Eu2SiO4 (P21/c) / DFT-r2SCAN / europium 5d occupation number per atom 0.8 / occupied Eu 5d band centre relative to the VBM -6.69 eV / europium 4f occupation number per atom 7.0 / occupied Eu 4f band centre relative to the VBM -0.32 eV / silicon 3p occupation number per atom 0.9 / occupied Si 3p band centre relative to the VBM -8.09 eV
B2 Ba2 Mg2 O10 Te1 (#64) / DFT-r2SCAN / tellurium 5p occupation number per atom 1.3 / occupied Te 5p band centre relative to the VBM -5.24 eV / oxygen 2p occupation number per atom 5.2 / occupied O 2p band centre relative to the VBM -2.41 eV
Pt3 Zr1 (#194) / DFT-r2SCAN / zirconium 4d occupation number per atom 2.9 / occupied Zr 4d band centre relative to EF -3.65 eV / platinum 5d occupation number per atom 9.0 / occupied Pt 5d band centre relative to EF -3.70 eV
Ag1 I6 Tl5 (#12) / r2SCAN+rVV10 / thallium 6s occupation number per atom 2.0 / occupied Tl 6s band centre relative to the VBM -4.22 eV / thallium 6p occupation number per atom 1.0 / silver 4d occupation number per atom 9.9 / occupied Ag 4d band centre relative to the VBM -2.69 eV / iodine 5p occupation number per atom 5.3
As1 Ca2 Ge3 Ni4 (#99) / DFT-r2SCAN / nickel 3d occupation number per atom 8.9 / occupied Ni 3d band centre relative to EF -2.08 eV / germanium 4s occupation number per atom 1.5 / occupied Ge 4s band centre relative to EF -9.14 eV / germanium 4p occupation number per atom 3.3 / occupied Ge 4p band centre relative to EF -3.41 eV
Ni3 Pt7 (#2) / DFT-r2SCAN / nickel 3d occupation number per atom 8.7 / occupied Ni 3d band centre relative to EF -2.22 eV / platinum 5d occupation number per atom 9.0 / occupied Pt 5d band centre relative to EF -3.54 eV
Au1 Ba1 Ga1 Pd1 Sn1 (#129) / DFT-r2SCAN / tin 5p occupation number per atom 2.9 / occupied Sn 5p band centre relative to EF -2.91 eV
Ce3 K4 Na1 O8 (#166) / r2SCAN+U / potassium 3p occupation number per atom 5.9 / occupied K 3p band centre relative to EF -14.74 eV / cerium 5d occupation number per atom 1.4 / occupied Ce 5d band centre relative to EF -4.13 eV / cerium 4f occupation number per atom 0.9 / occupied Ce 4f band centre relative to EF -2.02 eV
Ga12 Rh1 Sc3 (#123) / DFT-r2SCAN / gallium 4p occupation number per atom 2.1 / occupied Ga 4p band centre relative to EF -4.18 eV
CsAsP2Se7 (C2) / r2SCAN+rVV10 / selenium 4p occupation number per atom 4.4 / occupied Se 4p band centre relative to the VBM -2.35 eV
Mo1 Nd2 O14 Te4 (#2) / DFT-r2SCAN / neodymium 5d occupation number per atom 1.1 / occupied Nd 5d band centre relative to the VBM -3.10 eV / molybdenum 4d occupation number per atom 3.4 / occupied Mo 4d band centre relative to the VBM -4.02 eV / tellurium 5s occupation number per atom 1.4 / occupied Te 5s band centre relative to the VBM -8.08 eV
Ag5 In1 Sc6 (#65) / DFT-r2SCAN / scandium 3d occupation number per atom 1.8 / occupied Sc 3d band centre relative to EF -1.75 eV / silver 4d occupation number per atom 9.7 / occupied Ag 4d band centre relative to EF -5.31 eV / indium 5s occupation number per atom 1.3 / occupied In 5s band centre relative to EF -6.02 eV
V4W2Al3 (P-1) / DFT-r2SCAN / vanadium 3d occupation number per atom 4.0 / occupied V 3d band centre relative to EF -1.40 eV / tungsten 5d occupation number per atom 5.0 / occupied W 5d band centre relative to EF -2.62 eV / aluminum 3p occupation number per atom 2.4 / occupied Al 3p band centre relative to EF -3.40 eV
Fe4Pd15Sn (P4/mmm) / DFT-r2SCAN / tin 5p occupation number per atom 2.4 / occupied Sn 5p band centre relative to EF -4.31 eV
Br6 Ga1 Hg1 Pa1 (#163) / r2SCAN+rVV10 / mercury 5d occupation number per atom 10 / occupied Hg 5d band centre relative to the VBM -4.54 eV / gallium 4s occupation number per atom 1.9 / occupied Ga 4s band centre relative to the VBM -3.49 eV / gallium 4p occupation number per atom 0.9 / protactinium 6d occupation number per atom 2.6
C5H4N2O5Sr (P21/c) / r2SCAN+rVV10 / hydrogen 1s occupation number per atom 0.5 / occupied H 1s band centre relative to the VBM -6.79 eV
Mn2 O5 Sc1 (#55) / r2SCAN+U / manganese 3d occupation number per atom 4.8 / occupied Mn 3d band centre relative to the VBM -4.05 eV / scandium 3d occupation number per atom 1.1 / occupied Sc 3d band centre relative to the VBM -3.74 eV / oxygen 2p occupation number per atom 5.0 / occupied O 2p band centre relative to the VBM -3.54 eV
La5 Sn11 (#71) / DFT-r2SCAN / lanthanum 5d occupation number per atom 2.3 / occupied La 5d band centre relative to EF -1.97 eV / lanthanum 4f occupation number per atom 0.1 / occupied La 4f band centre relative to EF -1.34 eV / tin 5s occupation number per atom 1.4 / occupied Sn 5s band centre relative to EF -6.89 eV
CaLaGa3S7 (P21) / DFT-r2SCAN / lanthanum 5d occupation number per atom 1.6 / lanthanum 4f occupation number per atom 0.2 / occupied La 4f band centre relative to the VBM -1.42 eV / gallium 4s occupation number per atom 0.9 / occupied Ga 4s band centre relative to the VBM -7.57 eV / gallium 4p occupation number per atom 1.7
Ba2 Pd6 Sb1 Te1 (#12) / DFT-r2SCAN / antimony 5p occupation number per atom 3.7 / occupied Sb 5p band centre relative to EF -3.50 eV / tellurium 5s occupation number per atom 1.7 / occupied Te 5s band centre relative to EF -12.64 eV / tellurium 5p occupation number per atom 4.5 / occupied Te 5p band centre relative to EF -4.32 eV
Ga1 Ni1 Pd1 Sc1 (#216) / DFT-r2SCAN / scandium 3d occupation number per atom 1.9 / occupied Sc 3d band centre relative to EF -2.65 eV / nickel 3d occupation number per atom 8.9 / occupied Ni 3d band centre relative to EF -1.81 eV / palladium 4d occupation number per atom 9.2 / occupied Pd 4d band centre relative to EF -3.85 eV
Si5H8Cl4 (I-4) / r2SCAN+rVV10 / silicon 3p occupation number per atom 2.4 / hydrogen 1s occupation number per atom 1.1 / occupied H 1s band centre relative to the VBM -3.22 eV / chlorine 3p occupation number per atom 5.4 / occupied Cl 3p band centre relative to the VBM -2.29 eV
Cs3Na2CuAs2 (P63/mmc) / r2SCAN+rVV10 / cesium 5p occupation number per atom 5.9 / occupied Cs 5p band centre relative to the VBM -9.63 eV / copper 3d occupation number per atom 9.8 / occupied Cu 3d band centre relative to the VBM -2.04 eV / arsenic 4s occupation number per atom 1.8 / occupied As 4s band centre relative to the VBM -9.27 eV
Ga2 Ni6 Sm3 (#229) / DFT-r2SCAN / gallium 4p occupation number per atom 2.4 / occupied Ga 4p band centre relative to EF -3.14 eV